First-principles data

r2SCAN+rVV10 predicts that C11H9Cl2N3O5 (space group No. 2) has a mean Bader charge on carbon atoms of 0.29 e, a mean Bader charge on hydrogen atoms of 0.15 e, a mean Bader charge on oxygen atoms of -0.67 e, a mean Bader charge on nitrogen atoms of -0.23 e and a mean Bader charge on chlorine atoms of -0.22 e.